PBEsol on r2SCAN+rVV10 geometries gives a shorted capacitor of polar (Pca21) Hf0.5Zr0.5O2 (111) between Rh(111) electrodes (6 cation planes thick, ordered alloy, fcc Rh strained to fit the film, abrupt single-domain model, polarization counted from cubic fluorite, with 1/2 O added and 1/2 H added for each outermost cation at its top interface, at the bottom electrode) (remark: the same calculation in r2SCAN+rVV10 missed its lab check; includes any change in the interface's bonding) a change in electron Schottky barrier height on polarization reversal (P away from minus toward the electrode) of -0.07 eV.

spin-polarized r2SCAN+rVV10 on geometries relaxed without spin predicts that a shorted capacitor of polar (Pca21) Hf0.5Zr0.5O2 (001) between O-ended RuO2(100) electrodes (8 cation planes thick, ordered alloy, rutile RuO2 strained to fit the film, abrupt single-domain model, polarization counted from cubic fluorite, with 1/2 O added for each outermost cation at its top interface, at the bottom electrode) (remark: the same calculation in r2SCAN+rVV10 missed its lab check; sensitive to spin; includes any change in the interface's bonding) has a change in electron Schottky barrier height on polarization reversal (P away from minus toward the electrode) of 1.59 eV.

r2SCAN+rVV10 gives an orthorhombic (Pca2_1) Hf$_{0.5}$Zr$_{0.5}$O$_{2}$(001) ferroelectric capacitor with W(110) electrodes at zero bias (8 cation planes thick, ordered alloy, bcc W strained to fit the film, abrupt single-domain model, polarization counted from cubic fluorite, with Mg in place of all the outermost cations and 1 O removed for each outermost cation at its top interface, at the bottom electrode) (remark: this method missed its lab check; includes any change in the interface's bonding) a change in electron Schottky barrier height on polarization reversal (P away from minus toward the electrode) of -0.33 eV and an effective charge-screening length l$_{eff}$ of -0.027 Å.

LDA on r2SCAN+rVV10 geometries gives a shorted MIM capacitor with a wurtzite Al$_{0.67}$Sc$_{0.33}$N(0001) dielectric and W(110) electrodes (8 cation planes thick, ordered alloy with zigzag chains of the rarer cation, bcc W strained to fit the film, abrupt single-domain model, with 1 N added for each outermost cation at its top interface, at the bottom electrode) (remark: the same calculation in r2SCAN+rVV10 missed its lab check; an electrode reconstructed; includes any change in the interface's bonding) a change in electron Schottky barrier height on polarization reversal (P away from minus toward the electrode) of -0.23 eV.

LDA on r2SCAN+rVV10 geometries predicts that a wurtzite ZnO(0001) film sandwiched between C-terminated TaC(111) electrodes under short-circuit conditions (8 cation monolayers, single-domain state, abrupt contacts to rs-TaC strained onto the film) (remark: the same calculation in r2SCAN+rVV10 missed its lab check; carriers spilled into the film in r2SCAN+rVV10, so barriers and fields reflect a pinned band edge, not the interface; includes any change in the interface's bonding) has a change in electron Schottky barrier height on polarization reversal (P away from minus toward the electrode) of -1.45 eV.

PBEsol with a finer k-mesh on r2SCAN+rVV10 geometries predicts that an MFM capacitor at V = 0 (film: Pca21 HfO$_{2}$ (001), both electrodes: TiN (111) with Ti termination) (8 cation planes thick, rock-salt TiN strained to fit the film, abrupt single-domain model, polarization counted from cubic fluorite, with 1/2 O removed and 1/2 N added for each outermost cation at its top interface, at the bottom electrode) (remark: the same calculation in r2SCAN+rVV10 missed its lab check; a band edge is near the Fermi level in r2SCAN+rVV10, so carriers may spill into the film; electrons in the film probably pin an interface's barrier; includes any change in the interface's bonding) has a change in electron Schottky barrier height on polarization reversal (P away from minus toward the electrode) of -0.22 eV.

spin-polarized r2SCAN+rVV10 on geometries relaxed without spin predicts that an MFM capacitor at V = 0 (film: Pca21 Hf$_{0.5}$Zr$_{0.5}$O$_{2}$ (001), both electrodes: TiN (111) with Ti termination) (8 cation planes thick, ordered alloy, rock-salt TiN strained to fit the film, abrupt single-domain model, polarization counted from cubic fluorite, with 1/2 O removed for each outermost cation at its top interface, at the bottom electrode) (remark: the same calculation in r2SCAN+rVV10 missed its lab check; includes any change in the interface's bonding) has a change in electron Schottky barrier height on polarization reversal (P away from minus toward the electrode) of 0.53 eV.

PBEsol with a finer k-mesh on r2SCAN+rVV10 geometries predicts that a shorted MIM capacitor with a wurtzite Ga$_{0.67}$Sc$_{0.33}$N(0001) dielectric and Cu(111) electrodes (thickness 8 cation planes, cation-ordered alloy (zigzag chains of the less abundant cation), fcc-Cu strained in plane to the ferroelectric, atomically sharp interfaces, monodomain) (remark: the same calculation in r2SCAN+rVV10 missed its lab check; includes any change in the interface's bonding) has a change in electron Schottky barrier height on polarization reversal (P away from minus toward the electrode) of -0.02 eV.

PBEsol with a finer k-mesh on r2SCAN+rVV10 geometries predicts that an orthorhombic (Pca2_1) ZrO$_{2}$(001) ferroelectric capacitor with W(110) electrodes at zero bias (8 cation planes thick, bcc W strained to fit the film, abrupt single-domain model, polarization counted from cubic fluorite, with 1/2 O added and 1/2 H added for each outermost cation at its top interface, at the top electrode) (remark: the same calculation in r2SCAN+rVV10 missed its lab check; includes any change in the interface's bonding) has a change in electron Schottky barrier height on polarization reversal (P away from minus toward the electrode) of 0.06 eV.

RPBE on r2SCAN+rVV10 geometries gives a shorted capacitor of polar (Pca21) Hf0.5Zr0.5O2 (111) between Ru(0001) electrodes (6 cation planes thick, ordered alloy, hcp Ru strained to fit the film, abrupt single-domain model, polarization counted from cubic fluorite, with V in place of all the outermost cations and 1/2 O added for each outermost cation at its top interface, at the bottom electrode) (remark: the same calculation in r2SCAN+rVV10 missed its lab check; sensitive to spin; includes any change in the interface's bonding) a change in electron Schottky barrier height on polarization reversal (P away from minus toward the electrode) of -0.15 eV.